At the HSE06 ΔSCF on r2SCAN+rVV10 geometries level, a surface Hf atom (bonded to 6 O, and to S of the adsorbate; 1.9 Å below the adsorbate-free surface's top heavy atom) beside reacted H2S (split into SH (on Hf) and H (on O)) on hydroxylated monoclinic HfO2(-111), with 2.3 terminal OH, 2.3 bridging OH and 2.3 H2O per nm² (coverage 0.76 per nm²) (remark: its lab check passed, but had no case like this; other products may be lower; less sure for a transition metal in a compound) shows a Hf 4f7/2 core-level shift with respect to the substrate line of 0.17 eV.